* La5YSe4 (space group I4/m): DFT (PBEsol) formation energy per atom -1.33 eV per atom
* Zr4MoN4 (space group I4/m): DFT-LDA D(E) averaged from about 0.2 eV below to about 0.2 eV above EF 0.249 states/eV per atom
* Ba4N2BrI (space group R-3m), constrained to the Sr4N2BrI lattice: DFT (PBEsol) calculated band gap 0.32 eV
* FePd2Zn (space group I4/mmm), up-up-down-down antiferromagnetic order: r2SCAN meta-GGA (remark: doubtful) energy referenced to the calculation started from parallel spins 72.70 meV per Fe atom
* Ti3Mg5 (space group Pmmm): PET-OMat-S (machine-learned potential) lowest ω_opt(Γ) (< 0 if imaginary) 128.6 1/cm
* tetragonal YSi2, biaxial ε∥ = -0.5%, (110) plane: HSE06 hybrid DFT D(E) averaged from about 0.2 eV below to about 0.2 eV above EF 0.278 states/eV per atom, strain energy 0.632 meV/atom, average of the two in-plane principal stresses (tension taken as positive) -0.981 GPa
* CrOBrCl3 (space group P1), constrained to the MoOBrCl3 lattice: r2SCAN+rVV10 mean nearest-neighbor separation 2.043 Å, mean distance between the Cr site and its first-shell neighbors 1.580 Å
* CsPbSb (space group P63mc): optPBE-vdW second-order elastic constant C13 11.61 GPa, second-order elastic constant C33 28.23 GPa, second-order elastic constant C44 11.69 GPa, Poisson's ratio (Hill) 0.276, speed of sound (longitudinal, polycrystalline) 2.310 km s⁻¹, transverse sound velocity vt of the polycrystalline aggregate 1.285 km s⁻¹